Crystal	Case	Theory	Remark	Imaginary wavenumber ν̃‡ with the spectator glass atoms fixed [cm-1]	Internuclear distance r between the attacked silicon and the leaving carbon [Å]	Separation between the Si under attack and the incoming molecule's attacking H [Å]	H(attacking)–H(transferred) distance [Å]	Distance of the transferred hydrogen atom from the leaving carbon atom [Å]
hydrogenated amorphous SiCN with 21 atomic percent hydrogen (simulated as Si46N32C26H28)	reaction Si-C + H2 → Si-H + H-C of one molecule with one Si-C bond, at one 1.96 Å bond picked as typical, with the attacked Si bonded to 3 N and 1 C, and the leaving C to 4 Si at angles of 111°, 122° and 127° to the bond, at the transition state	r2SCAN+rVV10	the glass is a bond-switching model; other bonds change too	973	2.33	1.67	1.08	1.32